Simulation summary

Within PBE0, neutral antisite Lu on the Y sublattice (Lu(Y)) (site 2 of 3) in La2LuO9Y3 (P3m1) (supercell of 45 atoms) is found to have a calculated widest DOS gap near the Fermi level EF of 6.251 eV and a calculated energy gap between occupied and unoccupied states of 6.251 eV.

AgAl2Co2 (R3m) was studied in r2SCAN+rVV10, where its mean density of states in a window of roughly ±0.4 eV centred on EF equals 0.542 states/eV per atom, its spin polarization ratio near the Fermi energy equals -38.43 % and its maximum site-projected spin moment equals 1.639 Bohr magnetons.

The (100) surface of AgPS (Pnma) (11.8 Å thick) was studied in MS-B86bl, where its valence band maximum below the vacuum level equals 4.47 eV.

Within rVV10, a two-dimensional crystal of MnTaTe2 (P21/c) (2L) is found to have a cleaving energy of 0.50 J m⁻².

Within r2SCAN+D3(BJ), a Cl dopant on a S site (Cl(S)) (site 3 of 7) in Hf2S7TeZr2 (Pm) (1 out of 14) is found to have a mean density of states in a window of roughly ±0.4 eV centred on EF of 0.270 states/eV per atom.

Within SOGGA, Ag3PTe4 (Pmn21) (remark: doubtful: it includes the strain energy of another functional's geometry) is found to have a formation energy from the elements of 0.13 eV per atom.

AsBaPt2Sb (P21/m) was studied in PET-OMAD-S (machine-learned potential) (remark: without LO-TO splitting), where its top zone-centre optical mode equals 193 1/cm.

Within r²SCAN, a Te dopant on a Sb site (Te(Sb)) in Al5AsSb4 (I-4) (1 out of 16) (remark: doubtful) is found to have a substitution energy E_sub of 0.64 eV.

Within HSE, neutral H at an interstitial site (H(i)) in Cd4SSeTe2 (P-4m2) (32-site supercell, all Δμ = 0 relative to the elemental phases) (remark: doubtful: it includes the strain energy of another functional's geometry) is found to have an E_form of 1.74 eV.

Lu4O3STe3 (C2) was studied in GGA-PBEsol (remark: doubtful: the cell and its end members may not have kept one structure), where its mixing energy relative to Lu4Te3S4 and Lu4Te3O4 in the C2/m structure equals 54.96 meV per atom.

Within GGA-PBEsol, PbSe2Sn2Te (I4/mmm) is found to have a density of 6.979 g/cc, a mean nearest-neighbor separation of 2.974 angstrom and an average distance between Te and its 6 nearest neighbours of 3.104 angstrom.

AgCuNiSn (Ama2) was studied in SevenNet-l3i5 (machine-learned potential), where its V/N equals 15.6 Å3/atom.

A Co dopant on a Ni site (Co(Ni)) (site 1 of 2) in CaNi4O8 (R-3m) (1 out of 8) was studied in r²SCAN, where its mean density of states in a window of roughly ±0.4 eV centred on EF equals 0.397 states/eV per atom, its spin polarization ratio near the Fermi energy equals 47.88 %, its net spin magnetization integrated over the cell equals 2.913 Bohr magnetons and its maximum site-projected spin moment equals 1.642 Bohr magnetons.

Within HSE, neutral O at an interstitial site (O(i)) in Ba2H6Ru (Fm-3m) (36-site supercell, all Δμ = 0 relative to the elemental phases) (remark: doubtful: it includes the strain energy of another functional's geometry) is found to have an E_form of -2.68 eV.

Within BEEF-vdW, the (110) surface of TaZn4Zr5 (P4/mmm) (9.4 Å thick) is found to have a mean density of states in a window of roughly ±0.2 eV centred on EF of 1.050 states/eV per atom.

Within GGA-PBEsol, a W dopant on a Mo site (W(Mo)) (next to 8 Ge and 2 Si) in GeMoSi (P4/mmm) (1 out of 8) is found to have a mean density of states in a window of roughly ±0.4 eV centred on EF of 0.194 states/eV per atom.